Computed values

Mg₃NbPt₄ [P4/mmm] / r2SCAN / bare conduction-electron plasma energy Ep 5.74 eV / minimum principal-axis bare plasma energy ħω_p,min 5.50 eV / lowest plasmon energy 16.67 eV / −ε′/ε″ (633 nm) 0.48 / total solar absorptance of an opaque surface 33 % / VLT (10 nm film) 25 %
Mg₄IrPd₃ [P4/mmm] / r2SCAN / bare conduction-electron plasma energy Ep 5.65 eV / minimum principal-axis bare plasma energy ħω_p,min 5.27 eV / lowest plasmon energy 15.15 eV / −ε′/ε″ (633 nm) 0.65 / total solar absorptance of an opaque surface 32 % / VLT (10 nm film) 29 %
Ti₂MnCoIr₂Ga₂ [P4̄m2] / r2SCAN / bare conduction-electron plasma energy Ep 2.55 eV / minimum principal-axis bare plasma energy ħω_p,min 2.49 eV / lowest plasmon energy 16.46 eV / total solar absorptance of an opaque surface 51 % / VLT (10 nm film) 24 % / energy width ΔE of the hyperbolic window 0.00 eV
Ca₆As₂ON [P4/mmm] / r2SCAN / bare conduction-electron plasma energy Ep 2.71 eV / minimum principal-axis bare plasma energy ħω_p,min 2.43 eV / lowest plasmon energy 9.34 eV / total solar absorptance of an opaque surface 71 % / VLT (10 nm film) 88 % / energy width ΔE of the hyperbolic window 0.00 eV
NbWFe₄ [F4̄3m] / r2SCAN / bare conduction-electron plasma energy Ep 3.50 eV / lowest plasmon energy 20.67 eV / total solar absorptance of an opaque surface 38 % / VLT (10 nm film) 14 % / average interband dielectric loss factor ε″ over the 800–2500 nm band 54
Fe₅B₆ [Cmmm] / r2SCAN / bare conduction-electron plasma energy Ep 4.14 eV / minimum principal-axis bare plasma energy ħω_p,min 2.30 eV / total solar absorptance of an opaque surface 45 % / VLT (10 nm film) 27 % / energy width ΔE of the hyperbolic window 0.00 eV / average interband dielectric loss factor ε″ over the 800–2500 nm band 31
Y₂Pd₃CuAl₄ [P4̄m2] / r2SCAN / bare conduction-electron plasma energy Ep 5.31 eV / minimum principal-axis bare plasma energy ħω_p,min 4.55 eV / lowest plasmon energy 14.03 eV / −ε′/ε″ (633 nm) 1.4 / total solar absorptance of an opaque surface 30 % / VLT (10 nm film) 47 %
MoCrRh₂ [I4/mmm] / r2SCAN / bare conduction-electron plasma energy Ep 5.08 eV / minimum principal-axis bare plasma energy ħω_p,min 4.58 eV / lowest plasmon energy 9.71 eV / total solar absorptance of an opaque surface 33 % / VLT (10 nm film) 8 % / energy width ΔE of the hyperbolic window 0.00 eV